With r2SCAN meta-GGA, we obtain for Ca2YO3 [Immm] a shear modulus G of 88 GPa and a modulus of elasticity in tension of 217 GPa.